{"compound": "bare W(110) surface", "system": "reaction Hf(NMe2)4 → C8H23HfN4* + H* (by C-H scission; Hf(NMe2)4 = tetrakis(dimethylamido)hafnium) at a full inhibitor layer of C6H6 (bound by C6H6 → C6H5* + ½ H2; 2.7 per nm²), in-plane cell area 1.48 nm², pressure of the gas 10 Pa", "method": "transition-state theory on rev-vdW-DF2//r²SCAN+rVV10", "remark": "not checked against measurements; a product has no bond to the surface, and might desorb; with estimated vibrations", "log10 kr (reverse reaction, kr in s⁻¹) at 250 °C": 8.4}
{"compound": "a-SiO₂ with an OH site density of 4.1 sites/nm²", "system": "reaction O-H* + HfCp(NMe2)3 → O-Hf(C5H5)(NMe2)2* + HNMe2 (HfCp(NMe2)3 = (cyclopentadienyl)tris(dimethylamido)hafnium) at a full inhibitor layer of HCOOH (bound by HCOOH + OH* → CHO2* + H2O; 4.1 per nm²), less one molecule per cell,, in-plane cell area 1.45 nm², pressure of the gas 10 Pa", "method": "transition-state theory on ωB97M-V//r²SCAN+rVV10", "remark": "not checked against measurements; from a constrained structure, not a true saddle; one patch of a glass that a learned potential made; other bonds change too; the slab has a lower form; with estimated vibrations", "log10 kr (reverse reaction, kr in s⁻¹) at 250 °C": 10.2, "log10 of the probability of reaction per gas-surface collision at 250 °C": 0.0}
{"compound": "amorphous HfO2 with 6.7 OH per nm²", "system": "reaction O-H* + HfCp(NMe2)3 → O-Hf(C5H5)(NMe2)2* + HNMe2 (HfCp(NMe2)3 = (cyclopentadienyl)tris(dimethylamido)hafnium) at a full inhibitor layer of iodoethane (bound by EtI → C2H5* + I*; 1.7 per nm²), 1.19 nm² cell, gas at 10 Pa", "method": "transition-state theory on HSE06-D3(BJ)//r²SCAN+rVV10", "remark": "not checked against measurements; a spectator ligand has slipped on or left its metal; from a constrained structure, not a true saddle; one patch of a glass that a learned potential made; with estimated vibrations", "log10 kr (reverse reaction, kr in s⁻¹) at 250 °C": 6.8}
{"compound": "amorphous Al2O3 with 7.2 OH per nm²", "system": "reaction O-H* + MoCl5 → O-MoCl4* + HCl at a full inhibitor layer of acetylacetone (enol) (bound by Hacac + OH* → C5H7O2* + H2O; 3.6 per nm²), 1.11 nm² cell, gas at 10 Pa", "method": "transition-state theory on optB88-vdW//r²SCAN+rVV10", "remark": "not checked against measurements; a surface atom is drawn up, over an unknown barrier; an unconfirmed saddle; one patch of a glass that a learned potential made; the slab has a lower form; with estimated vibrations", "log10 kr (reverse reaction, kr in s⁻¹) at 400 °C": 2.3, "log10 of the probability of reaction per gas-surface collision at 400 °C": -13.2}
{"compound": "bare Ru(0001) surface", "system": "reaction Hf(NMe2)4 → C8H23HfN4* + H* (by C-H scission; Hf(NMe2)4 = tetrakis(dimethylamido)hafnium) at a full inhibitor layer of methanesulfonic acid (bound by MeSO3H → CH3SO3* + ½ H2; 5.7 per nm²), less one molecule per cell,, in-plane cell area 1.57 nm², pressure of the gas 10 Pa", "method": "transition-state theory on r²SCAN+rVV10", "remark": "not checked against measurements; a product has no bond to the surface, and might desorb; the inhibitors move aside, over an unknown barrier; with estimated vibrations", "log10 kr (reverse reaction, kr in s⁻¹) at 250 °C": 8.0}
{"compound": "bare Cu(111) surface", "system": "reaction MoCl5 → MoCl4* + Cl* at a full inhibitor layer of butylphosphonic acid (bound by BuPO3H2 → PC4H10O3* + ½ H2; 5.4 per nm²), in-plane cell area 1.48 nm², pressure of the gas 10 Pa", "method": "transition-state theory on optB88-vdW//r²SCAN+rVV10", "remark": "not checked against measurements; a higher saddle may lie on the way; a lower path may exist; from a constrained structure, not a true saddle; the inhibitors move aside, over an unknown barrier; the top may be a constrained point on the way into the layer; with estimated vibrations", "log10 kr (reverse reaction, kr in s⁻¹) at 400 °C": 4.7}
{"compound": "bare TiN(100)", "system": "reaction Ru(tmm)(CO)3 → Ru(tmm)(CO)2* + CO* (Ru(tmm)(CO)3 = tricarbonyl(trimethylenemethane)ruthenium) at a full inhibitor layer of CF3COOH (bound by CF3COOH → C2O2F3* + ½ H2; 5.6 per nm²), less one molecule per cell,, 1.78 nm² cell, gas at 10 Pa", "method": "transition-state theory on optB88-vdW//r²SCAN+rVV10", "remark": "not checked against measurements; from a constrained structure, not a true saddle; with estimated vibrations", "log10 kr (reverse reaction, kr in s⁻¹) at 250 °C": 10.9}
{"compound": "amorphous Si₃N₄ film surface with NH₂ and NH site densities of 4.3 and 4.3 nm⁻², respectively", "system": "reaction N-H* + Mo(NtBu)2(NMe2)2 → N-Mo(NtBu)2(NMe2)* + HNMe2 (Mo(NtBu)2(NMe2)2 = bis(tert-butylimido)bis(dimethylamido)molybdenum) at a full inhibitor layer of acetylacetone (enol) (bound by Hacac + NH2* → C5H7O2* + NH3; 3.4 per nm²), less one molecule per cell,, in-plane cell area 1.16 nm², pressure of the gas 10 Pa", "method": "transition-state theory on r²SCAN+rVV10", "remark": "not checked against measurements; from a constrained structure, not a true saddle; its edge-sharing tetrahedra may be unusually reactive; one patch of a glass that a learned potential made; the slab has a lower form; with estimated vibrations", "log10 kr (reverse reaction, kr in s⁻¹) at 250 °C": 9.3, "log10 of the probability of reaction per gas-surface collision at 250 °C": -32.2}